Computed values

Calculations on PbHgF$_4$ (#166) (temperature: 300) with PET-OMAD, anharmonic (SCPH) (on a structure that the potential relaxed and DFT didn't) yield a lowest static frequency in the superlattice at 300 K by SCPH in a learned potential of -17 cm⁻¹, a static frequency of the softest mode that doubles the cell at 300 K by SCPH in a learned potential of -17 cm⁻¹, a static frequency of the lowest optical mode at Γ, if it's polar, at 300 K by SCPH in a learned potential of 47 cm⁻¹ and an anharmonicity σ at 300 K by SCPH in a learned potential of 0.49.
With PET-OMAD, anharmonic (SCPH) (on a structure that the potential relaxed and DFT didn't), we obtain for CaCuBr3 (R-3c) (temperature: 300) a lowest static frequency in the superlattice at 300 K by SCPH in a learned potential of 18 cm⁻¹, a static frequency of the softest mode that doubles the cell at 300 K by SCPH in a learned potential of 23 cm⁻¹, a static frequency of the lowest optical mode at Γ, if it's polar, at 300 K by SCPH in a learned potential of 24 cm⁻¹, an anharmonicity σ at 300 K by SCPH in a learned potential of 0.41, a vibrational free energy at 300 K by SCPH in a learned potential of -67.3 meV per atom and a temperature from which it is stable by SCPH in a learned potential of 0.0 K.
With PET-OMAD, anharmonic (SCPH) (on a structure that the potential relaxed and DFT didn't), we obtain for Na$_2$AuBi (#63) (temperature: 300) a lowest static frequency in the superlattice at 300 K by SCPH in a learned potential of 14 cm⁻¹, a static frequency of the softest mode that doubles the cell at 300 K by SCPH in a learned potential of 22 cm⁻¹, a static frequency of the lowest optical mode at Γ, if it's polar, at 300 K by SCPH in a learned potential of 40 cm⁻¹, an anharmonicity σ at 300 K by SCPH in a learned potential of 0.32, a vibrational free energy at 300 K by SCPH in a learned potential of -68.4 meV per atom and a temperature from which it is stable by SCPH in a learned potential of 0.0 K.
With PET-MAD, anharmonic (SCPH), on a structure that the potential relaxed and DFT didn't, we obtain for Na$_2$Li$_2$Cu$_2$Se$_3$ (#71) (temperature: 300) a lowest static frequency in the superlattice at 300 K by SCPH in a learned potential of 18 cm⁻¹, a static frequency of the softest mode that doubles the cell at 300 K by SCPH in a learned potential of 28 cm⁻¹, an anharmonicity σ at 300 K by SCPH in a learned potential of 0.40, a vibrational free energy at 300 K by SCPH in a learned potential of -25.7 meV per atom and a temperature from which it is stable by SCPH in a learned potential of 0.0 K.
Calculations on Na$_4$Ag$_2$Se$_3$ (#44) (temperature: 300) with PET-MAD, anharmonic (SCPH), on a structure that the potential relaxed and DFT didn't yield a lowest static frequency in the superlattice at 300 K by SCPH in a learned potential of -9 cm⁻¹, a static frequency of the softest mode that doubles the cell at 300 K by SCPH in a learned potential of -8 cm⁻¹, a static frequency of the lowest optical mode at Γ, if it's polar, at 300 K by SCPH in a learned potential of 23 cm⁻¹ and an anharmonicity σ at 300 K by SCPH in a learned potential of 0.35.
With PET-OMat, anharmonic (SCPH), on a structure that the potential relaxed and DFT didn't, we obtain for Ca$_3$SnO (#194) (temperature: 300) a lowest static frequency in the superlattice at 300 K by SCPH in a learned potential of 33 cm⁻¹, a static frequency of the softest mode that doubles the cell at 300 K by SCPH in a learned potential of 42 cm⁻¹, an anharmonicity σ, with zero-point motion, at 300 K by SCPH in a learned potential of 0.24, a vibrational free energy at 300 K by SCPH in a learned potential of -16.6 meV per atom and a temperature from which it is stable by SCPH in a learned potential of 0.0 K.
With PET-OMat, anharmonic (SCPH) (on a structure that the potential relaxed and DFT didn't), we obtain for LiLaTe$_2$ (#166) (temperature: 300) a lowest static frequency in the superlattice at 300 K by SCPH in a learned potential of 13 cm⁻¹, a static frequency of the softest mode that doubles the cell at 300 K by SCPH in a learned potential of 19 cm⁻¹, an anharmonicity σ at 300 K by SCPH in a learned potential of 0.33, a vibrational free energy at 300 K by SCPH in a learned potential of -60.8 meV per atom and a temperature from which it is stable by SCPH in a learned potential of 0.0 K.
Calculations on Ba$_4$BN$_3$H$_2$ (#166) (temperature: 300) with PET-OMat, anharmonic (SCPH), on a structure that the potential relaxed and DFT didn't yield a lowest static frequency in the superlattice at 300 K by SCPH in a learned potential of 12 cm⁻¹, a static frequency of the softest mode that doubles the cell at 300 K by SCPH in a learned potential of 12 cm⁻¹, a static frequency of the lowest optical mode at Γ, if it's polar, at 300 K by SCPH in a learned potential of 20 cm⁻¹, an anharmonicity σ at 300 K by SCPH in a learned potential of 0.26, a vibrational free energy at 300 K by SCPH in a learned potential of 10.0 meV per atom and a temperature from which it is stable by SCPH in a learned potential of 0.0 K.